Computed values

Q: What does DFT (PBEsol) give for InHBr (C2/m)?
A: The E_form is -0.44 eV atom⁻¹.